First-principles data

Crystal; Case; Functional; Remark; log₁₀ of the equilibrium fractional surface coverage of the undissociated molecule at 250 °C, reactions excluded
amorphous SiO2 with 4.1 OH per nm²; "trichloro(cyclopentadienyl)hafnium adsorbed on a full inhibitor layer of (dimethylamino)trimethylsilane (bound by SiMe3(NMe2) + H* → SiC3H9* + C2H7N; 2.8 per nm²), 1.45 nm² cell, gas at 10 Pa"; transition-state theory on rev-vdW-DF2//r²SCAN+rVV10; "not checked against measurements; one patch of a glass that a learned potential made; the slab has a lower form; with estimated vibrations"; -10.0